Calculated properties

1. PtAuTeO6 (space group C2/c): r²SCAN shifted to the HSE06 gap index of refraction at 31° to the a-axis for a wavelength of 589 nm 2.16, n (λ = 589 nm, E at 35° to c) 2.14, refractive index at 589 nm for light polarized along b 2.45
2. Cu1 F6 Rh1 Zn1 (space group P4<sub>2</sub>nm, tetragonal): r2SCAN meta-GGA electron occupation of the 2p subshell per fluorine atom 5.7, band center ε_2p − E<sub>VBM</sub> of occupied F states -6.45 eV
3. Al1 Mn1 O8 W2 (space group Pc, monoclinic): r²SCAN+U shifted to the HSE06 gap static refractive index n(0) 2.44, high-frequency dielectric constant ε<sub>∞</sub> 5.93, refractive index n (λ = 589 nm) 2.56, birefringence Δn at long wavelengths 0.098, Δn(589 nm) 0.233, photon energy hν at the 1 per micron onset of direct absorption 1.57 eV
4. GaSnAsO6 (space group P-31c): r2SCAN meta-GGA band gap pressure coefficient 57.7 meV/GPa, theoretical ∂E<sub>g</sub>/∂(ln V) -12.7 eV, theoretical direct band gap deformation potential ∂E<sub>g</sub>,dir/∂ln V -12.3 eV, bulk modulus 220 GPa
5. Ce1 O20 Pa9 (space group P-1, triclinic): r2SCAN meta-GGA electron occupation of the 5d subshell per cerium atom 1.2, centroid of the occupied Ce 5d PDOS (E<sub>F</sub> = 0) -6.43 eV, electron occupation of the 4f subshell per cerium atom 1.2, centroid of the occupied Ce 4f PDOS (E<sub>F</sub> = 0) -1.09 eV, electron occupation of the 6d subshell per protactinium atom 1.4, centroid of the occupied Pa 6d PDOS (E<sub>F</sub> = 0) -6.97 eV
6. Mn3GeI8 (space group R-3m): r²SCAN+U+rVV10 n-type DOS effective mass 1.0 m_0, conduction band effective density of states N<sub>c</sub> at 300 K 2.6e+19 cm⁻³, ΔE to next CB (same spin) 0.04 eV, valence-band hole effective mass 1.8 m_0, density of states effective mass of holes 4.8 m_0, effective density of states in the valence band at 300 K 2.6e+20 cm⁻³
7. Hg2 Na1 O4 Tc1 (space group I-4m2, tetragonal): r²SCAN+rVV10 average QTAIM charge of Na 0.90 e, average QTAIM charge of Hg 0.04 e, average QTAIM charge of Tc 2.62 e, average QTAIM charge of O -0.90 e
8. cadmium osmate (Cd<sub>2</sub>Os<sub>2</sub>O<sub>7</sub>) (space group Fd-3m, cubic): r2SCAN meta-GGA EFG V<sub>zz</sub> (Cd) -17.4 ×10²¹ V/m², η of the EFG at Cd 0.04
9. Rb2Hg2SnTe4 (space group C2/m): r2SCAN meta-GGA r²SCAN bandgap excluding SOC 0.37 eV
10. Ni2PdZn4 (space group I4/mmm): r2SCAN meta-GGA C<sub>abs</sub>/V of a small sphere in water (400–700 nm) 23 μm²/μm³, C<sub>abs</sub>/V of a small sphere in water (700–1350 nm) 4.5 μm²/μm³
11. Cl7 K2 Rb1 Sn2 (space group Imm2, orthorhombic): r²SCAN+rVV10 electron m* (∥ a) 0.23 m_0, electron effective mass along c 1.9 m_0
12. Am1 K1 S4 Si1 (space group P2<sub>1</sub>, monoclinic): r²SCAN+rVV10 volume 25 Å³ per atom
13. TaMnRuAl (space group F-43m): r2SCAN meta-GGA log-log slope of magnetic moment versus volume 3.88, bulk modulus 215 GPa
14. C<sub>5</sub>H<sub>6</sub>Br<sub>2</sub>N<sub>2</sub>O<sub>2</sub> (space group Pnma, orthorhombic): r²SCAN+rVV10 shifted to the HSE06 gap static refractive index n(0) 1.74, high-frequency dielectric constant ε<sub>∞</sub> 3.03, refractive index n (λ = 589 nm) 1.77, birefringence Δn at long wavelengths 0.306, Δn(589 nm) 0.333, V<sub>d</sub> 36
15. Ga2 Ti4 Zr1 (space group Cmmm, orthorhombic): r2SCAN meta-GGA absolute value of eQV_zz/h at the gallium nucleus 19.4 MHz, highest pure quadrupole resonance frequency of gallium 10.3 MHz
16. Ba1 Cu3 O12 Pd4 (space group Im-3, cubic): r2SCAN meta-GGA ΔH<sub>f</sub> -0.8 eV/atom
17. Fe6BC (space group Pmc21): r2SCAN meta-GGA resistivity × MFP, worst axis 19.8 ×10⁻¹⁶ Ω m², degree of spin polarization of the current 61 %
18. UH4C8O6 (space group P-1): r²SCAN with spin–orbit coupling hole-band spin splitting 0.00 meV, valence-band spin-splitting strength α<sub>v</sub> 0.00 eV Å, conduction-band spin splitting Δ<sub>c</sub> 0.00 meV, coefficient α of the linear-in-k spin splitting in the conduction band 0.00 eV Å
19. As1 Pt8 Sr2 (space group Amm2, orthorhombic): r2SCAN meta-GGA hyperbolic bandwidth 0.00 eV, average interband ε₂ between 800 and 2500 nm 45
20. Mo1 W1 (space group Imma, orthorhombic): r2SCAN meta-GGA C<sub>abs</sub>/V of a small sphere in water (400–700 nm) 9.5 μm²/μm³, C<sub>abs</sub>/V of a small sphere in water (700–1350 nm) 5.1 μm²/μm³
21. Ca2SnSbO6 (space group P21/m): r2SCAN meta-GGA g(E<sub>F</sub>) 0.093 per eV per atom
22. C14H24Cu2O22 (space group P-1): r²SCAN+rVV10 EFG V<sub>zz</sub> (Cu) -12.9 ×10²¹ V/m², η of the EFG at Cu 0.13, absolute value of eQV_zz/h at the copper nucleus 68.4 MHz, highest pure quadrupole resonance frequency of copper 34.3 MHz
23. As1 Ru1 V1 (space group Pnma, orthorhombic): r2SCAN meta-GGA EFG V<sub>zz</sub> (V) 2.33 ×10²¹ V/m², η of the EFG at V 0.77, absolute value of eQV_zz/h at the vanadium nucleus 2.92 MHz, highest pure quadrupole resonance frequency of vanadium 0.587 MHz, EFG V<sub>zz</sub> (Ru) -2.44 ×10²¹ V/m², η of the EFG at Ru 0.11
24. C<sub>7</sub>H<sub>7</sub>IO<sub>2</sub> (space group P2<sub>1</sub>, monoclinic): r²SCAN+rVV10 shifted to the HSE06 gap photon energy hν at the 1 per micron onset of direct absorption 3.42 eV, theoretical offset of the absorption onset above the band gap 0.03 eV, photon energy hν at the 10 per micron onset of direct absorption 3.53 eV, α at 589 nm (direct transitions only) 0.00 per μm, ideal PCE at 0.5 μm absorber thickness (direct transitions only) 1.6 %